alpha-ZnP2 | HSE06 with spin-orbit coupling where it matters, over all directions | average electron effective mass: 0.84 m_e
AuGeAs [No. 5] | HSE06 with spin-orbit coupling where it matters, over all directions | average electron effective mass: 0.15 m_e
GeSiTe3 [C2/m] | r²SCAN+rVV10, without spin-orbit coupling, over all directions | average electron effective mass: 0.31 m_e
ullmannite-type BiIrSe | r²SCAN, without spin-orbit coupling, over all directions | average electron effective mass: 0.36 m_e
monoclinic Lu4Al2O9 | r²SCAN, without spin-orbit coupling, over all directions | average electron effective mass: 0.43 m_e
AgCd2AlS4 [No. 121] | HSE06 with spin-orbit coupling where it matters, over all directions | average electron effective mass: 0.22 m_e
BaCdGeSe4 [No. 40] | r²SCAN+rVV10, without spin-orbit coupling, over all directions | average electron effective mass: 0.48 m_e
CuAu-ordered InAlAs2 [P-4m2] | r²SCAN | average electron effective mass: 0.09 m_e
Sr3MoO6 [No. 148] | r²SCAN | average electron effective mass: 1.88 m_e
AgIn2PSe2 [No. 119] | HSE06 with spin-orbit coupling where it matters, over all directions | average electron effective mass: 0.10 m_e
AgZnGaS3 [No. 8] | HSE06 with spin-orbit coupling where it matters, over all directions | average electron effective mass: 0.21 m_e
In2GeS [I-42d] | HSE06 with spin-orbit coupling where it matters, over all directions | average electron effective mass: 0.05 m_e